Computed values

r2SCAN+rVV10 predicts that Zn substituting for Ga in Ti2MoGa2 (P4/mbm) (1 in 12) has an electronic density of states near the Fermi level (within about 0.4 eV) of 0.703 states/eV per atom.
PBEsol predicts that a neutral interstitial H atom in La4Pt (#87) (25-site supercell) has an electronic density of states near the Fermi level (within about 0.4 eV) of 1.221 states/eV per atom.